Computed values

PBE run on Ba2ZrSnO6 [P4/mmm], neutral Sn vacancy, 40-atom cell, from the pure elements finished: ΔEf = 10.62 eV